First-principles data

Formula & Symmetry & Theory & Remark & Bulk elastic modulus [GPa] & experiment \\
\hline
Ag3Al2GaO6 & C2/m & MACE-MPA-0 (machine-learned potential) & - & 150 & - \\
Mn4Ni4BiSb3 & P-43m & DFT-r2SCAN & - & 105 & - \\
Ir2Pt & Immm, orthorhombic & PET-OMAD-S (machine-learned potential) & - & 312 & - \\
Ba2Ag2S2Se & C2/m, monoclinic & DFT-PBEsol & - & 45 & - \\
Cs3RbPd2H8 & P-4, tetragonal & DFT-PBEsol & - & 13 & - \\
BaCaLi2Zn2 & P-3m1, trigonal & DFT-HSE06 & - & 19 & - \\
Au2BrI & P-421m & PET-MAD-S 1.6+D3(BJ) (machine-learned potential) & - & 20 & - \\
Cd2Zn4S2TeSe3 & C2 & DFT-PBEsol & - & 61 & - \\
Ti2Ru3PtAl2 & I-4m2 & DFT-PBEsol & - & 229 & - \\
Sr2Sn4SbAs3 & Cm, monoclinic & PET-OMAD-S (machine-learned potential) & - & 41 & - \\
Nb3Mo2 & I4/mmm, tetragonal & DFT-PBEsol & - & 222 & - \\
Cu2GeS3 & Imm2 & PET-OMAD-S (machine-learned potential) & - & 83 & - \\
NiAg4Al5 & P4/mmm, tetragonal & PET-OMat-S (machine-learned potential) & doubtful: the cell is unstable against strain in DFT & 94 & - \\
Ir3Ga2Al & P4/mmm, tetragonal & DFT-PBEsol & - & 245 & - \\
In2Ga2S3Te & P3m1, trigonal & MACE-MPA-0+D3(BJ) (machine-learned potential) & - & 36 & - \\
zinc-blende ZnS & F-43m, cubic & DFT (LDA) & - & 87 & bulk modulus = 77.1 GPa (cubic) \\
HfSi7 & Fm-3m & PET-OMat-S (machine-learned potential) & - & 97 & - \\
Li6NI3 & P-3m1 & DFT-PBEsol & - & 29 & - \\
MgGeS3 & R-3 & DFT-PBEsol & - & 77 & - \\
KNaBaSn & F-43m, cubic & DFT-PBEsol & - & 19 & - \\
MnWPt10 & C2/m, monoclinic & MACE-MPA-0 (machine-learned potential) & not the ground state & 253 & - \\
Ta5V & P4/mmm & DFT-HSE06 & - & 202 & - \\
In2S2Se & I41md, tetragonal & PET-OMat-S (machine-learned potential) & - & 17 & - \\
ScTiFe2Re2 & Imm2, orthorhombic & MACE-MPA-0 (machine-learned potential) & - & 184 & - \\
Au2AgSi & R-3m, rhombohedral & MACE-MPA-0 (machine-learned potential) & doubtful: it relaxed to a cell whose proportions differ from the given one's by over 8% & 76 & - \\
In3BP4 & P-4m2, tetragonal & DFT-r2SCAN & - & 80 & - \\
Sc3CoNiZn & I4/mmm, tetragonal & PET-OMat-S (machine-learned potential) & - & 93 & - \\
Fr2Na3Cl5 & C2/m, monoclinic & DFT-PBEsol & - & 19 & - \\
BaLuB2O6 & R-3, rhombohedral & DFT-PBEsol & - & 80 & - \\
Zn2SiGeN4 & Pc, monoclinic & PET-MAD-S 1.6 (machine-learned potential) & - & 191 & - \\
Ag2ZnSiSe4 & Pc, monoclinic & DFT-r2SCAN & - & 57 & - \\
Rb2AuH & R-3m, rhombohedral & DFT-PBEsol & - & 11 & - \\